DFT results

ωB97M-V//ωB97X-D3(BJ) predicts that gaseous V(NEtMe)4⁺ (cation of: tetrakis(ethylmethylamido)vanadium) has a spin multiplicity of the ground state of 1.
DFT-r2SCAN predicts that the Σ5 (430)/(100)[001] asymmetric tilt grain boundary in bcc W (remark: this method missed its lab check) has a grain-boundary energy γ$_{GB}$ of 2.833 J/m2 and an interfacial excess volume per unit area of 0.32 Å.
rev-vdW-DF2 gives interstitial silicon just below the molybdenum (111) surface (1.9 silicon atoms per nm², in the most stable of the sites lying 2.15 to 4.3 Å under the surface) a lowest of three vibrational eigenfrequencies with only the Si atom free to move of 368 cm⁻¹, a frequency ν of the second stiffest of the three localized Si modes with the host held fixed of 385 cm⁻¹ and a highest of three vibrational eigenfrequencies with only the Si atom free to move of 570 cm⁻¹.
DFT-PBEsol gives the band of the Ge-H stretch of GeH bonded to three Si (one mode per cell) at the reacting site after the step AsH3(g) → AsH2* + H* (at neighbouring atoms of two dimers in one row (bare Si and bare Ge)) on clean Si(001)-(2×1) surface (2.4 nm² surface cell) (remark: the product may have lower forms) a mean length of the bonds involved in the stretch of 1.543 Å.
r2SCAN+rVV10 predicts that atomic Cl adsorbed on amorphous Si2N2O with 1.7 NH2, 3.4 OH and 3.4 NH per nm² (coverage of 0.85 nm⁻²) (remark: one small patch, and a learned potential made the glass; the surface is metastable, as it has a lower form) has a total Bader charge summed over the adsorbate atoms, net of nuclear charge of -0.45 e, an adsorbate-induced shift of the vacuum level of 0.54 eV and an absolute net spin population of the adsorbate from Hirshfeld analysis of 0.47 μB.
r2SCAN with spin–orbit coupling predicts that Nb$_{2}$OsB$_{2}$ [P4/mnc] (r2SCAN lattice parameters and atomic positions) has a ballistic conductance per unit area across the (001) plane of 0.396 ×10¹⁵ S/m², a ballistic conductance per unit area across the (100) plane of 0.348 ×10¹⁵ S/m², a ballistic conductance per unit area across the (110) plane of 0.346 ×10¹⁵ S/m², a ballistic conductance per unit area across the (101) plane of 0.385 ×10¹⁵ S/m² and a ballistic conductance per unit area across the (111) plane of 0.375 ×10¹⁵ S/m².
a collision-limit estimate on ωB97M(2)//PBE0-D3(BJ) gives the gas-phase reaction MgMeCl → MgCl + Me (remark: not checked against measurements) a log10(k∞,max/s⁻¹) at 200 °C of -11.5, a log10(k∞,max/s⁻¹) at 300 °C of -6.5 and a log10(k∞,max/s⁻¹) at 400 °C of -2.9.
r2SCAN+rVV10 predicts that rock salt-type AlN:Li,Ti (4.17% Li, 8.33% Ti, relative to all cations) (fully relaxed, single Al$_{42}$Ti$_{4}$Li$_{2}$N$_{48}$ SQS) (remark: the same calculation in HSE06 missed its lab check) has a computed band gap E$_{g}$ (counting any defect levels) of 1.37 eV.
PBE0-D3(BJ)//ωB97X-D3(BJ) predicts that the gas-phase dissociative ionization e⁻ + SiOBr → SiBr + O⁺ + 2 e⁻ (remark: not checked against measurements) has a thermochemical threshold at 0 K of 19.32 eV.
rev-vdW-DF2 gives the decomposition of surface-bound SiCl$_{3}$CH$_{3}$ to surface-bound SiCl$_{2}$CH$_{3}$ and chlorine adatom on Cu(111) a Si–Cl distance in the transition state, breaking bond of 2.17 Å, an imaginary frequency of the transition state (magnitude, rigid slab) of 145 cm⁻¹, a q$_{Bader}$(ads) at the TS of -0.29 e and a ZPE correction to the forward barrier of -0.03 eV.
PBE0-D3(BJ) on r2SCAN+rVV10 geometries gives the reaction Si-N + H2S → Si-SH + H-N of one molecule with one Si-N bond in non-crystalline Si$_{3}$N$_{4}$ (one representative site, d(Si–N) = 1.65 Å, ∠Si–N–Si = 129°, attacked Si bound to 4 N, leaving N to 2 Si) (remark: a learned potential made the glass; the attacked bond doesn't fully break) a computed zone-center band gap of the reacted supercell of 4.94 eV.
r2SCAN with semicore states gives a Ga atom (bonded to 4 O at 1.79 to 1.88 Å) in amorphous In-Ga-Zn oxide (In:Ga:Zn = 4:2:3) (defect-free, quenched sample 2) (remark: such values missed their lab check; a learned potential made the glass) a ⁷¹Ga quadrupolar coupling constant C_Q of -20.9 MHz.
ωB97M-V//ωB97X-D3(BJ) predicts that the gas-phase reaction PH$_{2}$F⁻ → PH$_{2}$ + F⁻ (remark: not checked against measurements; the ion is at best metastable) has a reaction energy for dissociation at 0 K of 0.99 eV.
ωB97X-D3(BJ) predicts that the TiI4 + H2O2 → Ti(OOH)I3 + HI protolysis transition state in the gas phase (on the S = 0 spin surface) has a forming H–I bond length of 1.92 Å and a MBO(H···I) for the bond being formed of 0.52.
transition-state theory on r2SCAN+rVV10 predicts that the reaction [C2F3O2]* + Hf(NMe2)4 → NMe2* + [C2F3O2]Hf(NMe2)3* (Hf(NMe2)4 = tetrakis(dimethylamido)hafnium) at a full inhibitor layer of CF3COOH (bound by CF3COOH → C2O2F3* + ½ H2; 6.3 per nm²) on bare (0001) face of ruthenium (1.57 nm² supercell, gas pressure 10 Pa) (remark: not checked against measurements; from a constrained structure, not a true saddle; its electronic state is in doubt; the adsorbed precursor is ionized, so this holds only at about one per cell; with estimated vibrations) has a log10 of the first-order pre-exponential factor for reaction of the adsorbed species in s⁻¹ at 250 °C of 8.6 and a log10 k$_{fwd}$ (k$_{fwd}$ in s⁻¹, adsorbed reactant) at 250 °C of -45.2.
optB88-vdW//rev-vdW-DF2 predicts that the reaction 3 MoOCl4(g) + SiCl4(g) + 11 H2(g) → Mo3Si(s) + 16 HCl(g) + 3 H2O(g) (remark: this method missed its lab check, putting depositions too far uphill) has a reaction energy without zero-point or thermal corrections of 5.53 eV, a free energy change of the reaction at 200 °C, 1 bar of each gas of 2.82 eV, a free energy change of the reaction at 300 °C, 1 bar of each gas of 2.14 eV and a free energy change of the reaction at 400 °C, 1 bar of each gas of 1.48 eV.
DFT-HSE06 predicts that free-standing single layer of 1T-SnSe$_{2}$ with one adsorbed tin atom (remark: depends on the cell's size; not checked against measurements) has a binding energy of the free neutral atom to the sheet (positive if bound) of 2.71 eV.
DFT-HSE06 predicts that P on In's site in ZnInGaO4 [R3m] has a r$_{min}$(P–O), charge state q = +2 of 1.77 Å and a P off-site displacement, q = +2 of 0.01 Å.
RPBE on rescaled rev-vdW-DF2 geometries predicts that Ta(110) with one Ta atom 2.2 Å below the surface replaced by Ge (remark: the same calculation in rev-vdW-DF2 missed its lab check on pure metals) has a substitutional energy of Ge at the Ta site (μ_Ge and μ_Ta from the pure solids) of 0.07 eV and an energy change on moving the impurity to this site from an equivalent site 4.6 Å below the surface of 0.36 eV.
rev-vdW-DF2 gives epitaxial V strained to the in-plane lattice of Ni(110) (remark: the same calculation in r2SCAN+rVV10 missed its lab check on wetting) a layer 1 addition energy per atom, relative to the equilibrium bulk metal (negative: wets) of 0.01 eV and a formation energy of the first monolayer per unit area, from the bulk metal and the bare substrate of 0.02 J/m2.
r2SCAN-D4//ωB97X-D3(BJ) gives the reactant complex of the gas-phase reaction MoH2Cp2 + HOSiH2OSiH2OH → MoH(OSiH2OSiH2OH)Cp2 + H2 (singlet; second reactant: a molecular model of a pair of neighbouring silanols; surface modeled: silica) (remark: not checked against measurements) an enthalpy change from the free reactants at 298 K of -58.3 kJ mol⁻¹.
transition-state theory on r2SCAN+rVV10 gives the etch step (*Ge)2(*GeCl)GeCl + HCl(g) → (*Ge)2GeCl2 + *GeHCl (HCl breaking the Ge-Ge dimer bond) on Cl-terminated Ge(100)-(2×1), one Cl per dimer atom (1.28 nm² supercell) (remark: this method missed its lab check on barriers) a log10 of the gas-surface reaction rate per open site in s⁻¹ at 1 Torr and 25 °C, gas phase as the initial state of -19.3, a log10 of the gas-surface reaction rate per open site in s⁻¹ at 1 Torr and 250 °C, gas phase as the initial state of -9.7, a log10 of the gas-surface reaction rate per open site in s⁻¹ at 1 Torr and 600 °C, gas phase as the initial state of -4.5 and a base-10 logarithm of the forward rate constant in s⁻¹ at 25 °C, with the adsorbed state as the initial state of -12.7.
detailed balance with unit sticking on RPBE//rev-vdW-DF2 gives the adsorbed HN(CH$_{3}$)$_{2}$ species on the N-terminated (10-11) facet of ε-phase TaN (remark: the same calculation in rev-vdW-DF2 missed its lab check on binding energies) a log10 k$_{des}$(200 °C) in s⁻¹ of 6.0, a log10 k$_{des}$(300 °C) in s⁻¹ of 7.8 and a log10 k$_{des}$(400 °C) in s⁻¹ of 9.1.
r2SCAN on r2SCAN+rVV10 geometries gives one CO molecule in OSG (SiCOH) with two methyl groups per three Si atoms (modeled as Si$_{27}$C$_{18}$O$_{45}$H$_{54}$) (min.-energy site, 1 cell, d(center–nearest atom) = 3.08 Å in pristine glass, min. contact d(O···H) = 2.95 Å) (remark: not checked against measurements; the glass is a bond-switching model) an E$_{sol}$ (vs. free gas, < 0 if bound) of -0.07 eV.
rev-vdW-DF2 predicts that a 5-layer stack of WS2 in AbA CaC AbA BaB AbA stacking (stacking sequence read from the bottom up, capital letters denote anions) (remark: not checked against measurements) has a valence band edge referenced to the upper vacuum level of -5.379 eV and an E$_{CBM}$ − E$_{vac}$ (top side) of -4.308 eV.
ωB97X-D3(BJ) predicts that the reactant complex of the gas-phase protolysis Al(CH3CH(CH3)O)(CH3)2 + N2H4 → Al(NH2NH)(CH3)2 + CH3CH(CH3)OH (spin multiplicity 1) has a S − S(separated reactants) at 298 K and 1 bar of -184.9 J/(mol K) and a sum of Hirshfeld atomic charges Σq over the fragment from reactant 1 of -0.27 e.
r2SCAN+rVV10 gives a substrate-free film of 3 cation planes cut parallel to (110) from a halite-type GaN crystal (Fm-3m) (nothing adsorbed on either face) (remark: not checked against measurements) a separation of cation layers 1 and 2 (layer 1 outermost, mean of the two faces) of 1.447 Å.
r2SCAN+rVV10 gives SiMe3(OH) adsorbed on bare α-Al2O3(0001) (coverage 0.73 × 10¹⁴ cm⁻², molecular state) (remark: at best metastable, as a reacted form is lower in r2SCAN+rVV10) a shortest O-Al bond length between adsorbate and surface of 1.88 Å, a maximum change in Si–O bond length upon adsorption of 0.074 Å and a maximum change in Si–C bond length upon adsorption of -0.019 Å.
DFT-r2SCAN gives a Ga atom (bonded to 4 O at 1.81 to 1.88 Å) in amorphous Ga-Zn oxide (Ga:Zn = 1:1) (defect-free, quenched sample 2) (remark: such values missed their lab check; a learned potential made the glass) a ⁷¹Ga quadrupolar coupling constant C_Q of 14.5 MHz and an EFG tensor asymmetry of 0.64.
one-shot HSE06 on r2SCAN+rVV10 orbitals and geometries gives a free-standing wurtzite (P6_3mc) ZnO(11-20) slab with 10 cation layers (exchange of one O for 2 F on both faces, 1 per face per 29 Å² cell) (remark: not checked against measurements; the k-mesh can miss a band edge) a VBM depth below the mean vacuum level of the two faces of 7.68 eV, an EA (average of both surfaces) of 4.80 eV and a computed band gap E$_{g}$ (counting any surface states) of 2.88 eV.
rev-vdW-DF2 predicts that CH3Cl adsorbed on Co(0001) (remark: this method missed its lab check on binding energies) has a free energy of adsorption with harmonic vibrational contributions at 200 °C and 10 Pa of 0.61 eV, a free energy of adsorption with harmonic vibrational contributions at 300 °C and 10 Pa of 0.82 eV and a free energy of adsorption with harmonic vibrational contributions at 400 °C and 10 Pa of 1.02 eV.
DFT-r2SCAN gives wurtzite GaN with Mg on 6.25% of the cation sites and W on 2.08% of the cation sites (stress-free, one quasi-random Ga44Mg3WN48 cell) (remark: the same calculation in r2SCAN+rVV10 missed its lab check) a high-frequency dielectric constant perpendicular to the c axis of 5.47 and an out-of-plane optical dielectric constant (parallel to c) of 5.68.